Compound  Space group  System  Method  Unit cell dimension a [angstrom]  D_calc [g/cc]  ⟨d_NN⟩ [angstrom]  Shortest Ta–neighbor distance in the first coordination shell [angstrom]  Distance from Ta to its farthest first-shell neighbor [angstrom]  Mean ε_trans [%]
TaIrSi  F-43m  -3% uniaxial strain along [111]  r2SCAN  5.898  13.01  2.511  2.523  2.564  0.873